Computed values

## gas-phase dissociation ZrH(vinyl)3⁺ (rearranged) → Zr(vinyl)3⁺ (rearranged) + H
ωB97M-V//ωB97X-D3(BJ) results
remark: not checked against measurements
ΔE of dissociation at 0 K: 2.80 eV